First-principles data

1. CuBa₂O₃ (Immm, no. 71): r2SCAN+U net spin moment 0.0 μB per atom
2. PdLi₂H₄ (I4/mmm, no. 139): DFT (PBEsol) net spin moment 0.0 μB per atom
3. Rh₂Al₄O₉ (P6₃/mmc, no. 194): hybrid DFT (HSE06) net spin moment 0.0 μB per atom
4. Cu2HgTiSe4 (I-42m): DFT (r2SCAN) net spin moment 0.0 μB per atom
5. VCs₃Te₄ (Pnma, no. 62): r2SCAN+rVV10 net spin moment 0.0 μB per atom
6. CdSi7As2 (I-4m2): r2SCAN+rVV10 net spin moment 0.0 μB per atom
7. TiAl₂BeO₆ (Pnma, no. 62): DFT (r2SCAN) net spin moment 0.0 μB per atom
8. Tm₉Ca₄H₄O₈F₁₅ (P2₁/m, no. 11): DFT (r2SCAN) (remark: 4f moments left out) net spin moment 0.0 μB per atom
9. NiCu₂O₃ (Pmmn, no. 59): r2SCAN+U net spin moment 0.0 μB per atom
10. VBiTeO₆ (P4̄2₁m, no. 113): DFT (r2SCAN) net spin moment 0.0 μB per atom
11. Ca3IrN3 (Cmcm): DFT (r2SCAN) net spin moment 0.0 μB per atom
12. iron antimonate (P2₁/c, no. 14): r2SCAN+U net spin moment 0.0 μB per atom
13. HP-Bi2O3 (P31c): DFT (r2SCAN) net spin moment 0.0 μB per atom
14. Be₂ZnTe₃ (Imm2, no. 44): DFT (r2SCAN) net spin moment 0.0 μB per atom
15. Pr₂BC₂ (C2/m, no. 12): DFT (r2SCAN) (remark: 4f moments left out) net spin moment 0.0 μB per atom
16. Rb2YF5 (Pnma): DFT (r2SCAN) net spin moment 0.0 μB per atom
17. Al₆ScY (P4/mmm, no. 123): DFT (r2SCAN) net spin moment 0.0 μB per atom
18. InAuTa₆ (F4₁32, no. 210): DFT (r2SCAN) net spin moment 0.0 μB per atom
19. SnTiSi₂Se₆ (R3, no. 146): r2SCAN+rVV10 net spin moment 0.0 μB per atom
20. In₇Cu₃ (Im3̄m, no. 229): DFT (r2SCAN) net spin moment 0.0 μB per atom
21. cesium iodate (R3m, no. 160): DFT (r2SCAN) net spin moment 0.0 μB per atom
22. SrBeI4 (I41/amd): r2SCAN+rVV10 net spin moment 0.0 μB per atom
23. GaGe₂Si₂As (P2₁2₁2₁, no. 19): r2SCANh net spin moment 0.0 μB per atom
24. IrAlSi (Aea2): DFT (r2SCAN) net spin moment 0.0 μB per atom